{"compound": "titanium nitride", "space_group": "Fm-3m", "system": "open step (edge ∥ [11-2]) on the (111) surface (Ti termination), unreconstructed, one layer high, from the vicinal (153) surface with terraces 4.5 Å wide, second lowest-energy edge termination in PBEsol at midway chemical potentials, whose least coordinated atom is Ti with 2 neighbours, stoichiometric", "method": "PBEsol", "remark": "the same calculation in r2SCAN+rVV10 missed its lab check; the unreconstructed terrace may be unstable against steps", "step formation energy E_step per unit cell along the step [meV]": 647, "formation energy per unit length of step edge [meV/Å]": 125.4}
{"compound": "Co", "space_group": "P63/mmc", "system": "step along [0001] on the (10-10) surface, unreconstructed, terrace ending in a close pair of planes, one layer high, from the vicinal (3-1-20) surface with terraces 6.1 Å wide, second lowest-energy edge termination in PBEsol, whose least coordinated atom is Co with 5 neighbours", "method": "PBEsol", "remark": "the same calculation in r2SCAN+rVV10 missed its lab check", "step formation energy E_step per unit cell along the step [meV]": 1116, "formation energy per unit length of step edge [meV/Å]": 281.8}